First-principles data

## GaAlAs$_2$ [No. 156]
GGA-PBEsol results
bulk modulus: 71 GPa